DFT results

| formula | theory | remark | result |
|---|---|---|---|
| hexagonal K3As(0001)/trigonal GaPO4(10-10) interface, lattice match 2 | r²SCAN+rVV10 with HSE06 band edges | - | VBO (K3As relative to GaPO4) 5.79 eV; CBO (K3As relative to GaPO4) -0.198 eV |
| Ga0.75In0.25N/Ga0.625Al0.375N heterostructure, strained to ZnO (0001) | HSE06 + spin-orbit coupling | - | CBO (Ga0.625Al0.375N relative to Ga0.75In0.25N) 0.992 eV; calculated band gap of Ga0.75In0.25N 2.29 eV; calculated band gap of Ga0.625Al0.375N 3.63 eV |
| rhombohedral Bi2Se3(0001)/rhombohedral KNdTe2(0001) interface | r²SCAN+rVV10 with HSE06 band edges | 4f levels left out | VBO (Bi2Se3 relative to KNdTe2) -1.56 eV; CBO (Bi2Se3 relative to KNdTe2) -2.93 eV |
| Pm-3m AuZn(110) on P-4m2 InGaP2(112) [zincblende (110)] | r²SCAN+rVV10 | - | d_min (film–substrate) 2.36 Å; interfacial dipole energy 0.000880 eV |
| monolayer SnO on TiC(100) | r²SCAN+rVV10 with HSE06 band edges | this method failed a lab check: a barrier's change between two contacts, against spectra | n-type Schottky barrier 1.37 eV; p-type Schottky barrier 2.62 eV |
| orthorhombic Bi2SiO5(110)/cubic Si(110) junction, lattice match 2 | r²SCAN+rVV10 | - | work of separation per unit area 2.16 J/m2; d_min (film–substrate) 1.66 Å; interfacial dipole energy -1.48 eV |
| hexagonal ZnO(10-10)/tetragonal RbAlF4(001) junction, lattice match 2 | r²SCAN+rVV10 | - | work of separation per unit area 0.273 J/m2; d_min (film–substrate) 2.81 Å; interfacial dipole energy 0.682 eV |
| MoS2/GaS bilayer | r²SCAN+rVV10 | - | Eb 15.0 meV Å⁻²; interfacial distance 3.47 Å; interface dipole potential step 0.0575 eV |
| TiN(001) on top of Ta2C(01−11) (anti-CdI2 structure) | r²SCAN+rVV10 | - | interface separation energy 2.90 J/m2; adhesion work (no more than twice the surface energy of the metal) 2.90 J/m2; contact angle θ 51.3 deg; film–substrate separation 2.11 Å |
| fluorite-type NiSi2(111)/cubic CoSi2(111) junction, lattice match 2 | r²SCAN+rVV10 | - | work of separation per unit area 2.18 J/m2; d_min (film–substrate) 2.26 Å; ΔΦ (NiSi2 relative to CoSi2) -0.641 eV |
| rhombohedral RbLaO2(10-14)/tetragonal LaOF(101) junction | r²SCAN+rVV10 | - | work of separation per unit area 0.748 J/m2; d_min (film–substrate) 2.39 Å; interfacial dipole energy -1.24 eV |
| hexagonal Mg(0001)/tetragonal InGaSb2(100) [zincblende (110)] junction | r²SCAN+rVV10 | this method failed a lab check: work of separation | work of separation per unit area 0.928 J/m2 |
| monoclinic Ni3Sn4(100)/tetragonal AgAlS2(110) junction | r²SCAN+rVV10 | this method failed a lab check: work of separation | work of separation per unit area 1.68 J/m2 |
| P-1 Nb2Se9(010) on P63/mmc MoS2(0001) | r²SCAN+rVV10 with HSE06 band edges | - | VBO (Nb2Se9 relative to MoS2) -0.183 eV; CBO (Nb2Se9 relative to MoS2) -0.142 eV |
| In3Y gate electrode on SiO2 | r2SCAN | a learned potential made the glass | effective work function of the metal on the dielectric 3.84 eV; Φm,vac (separated metal slab) 3.64 eV; unrelaxed W_sep 0.675 J/m2 |
| tetragonal BaMoO4(001) covered by bcc Ta(110), lattice match 2 | r²SCAN+rVV10 with HSE06 band edges | this method failed a lab check: a barrier's change between two metals on one substrate | n-type Schottky barrier 0.518 eV; p-type Schottky barrier 5.01 eV |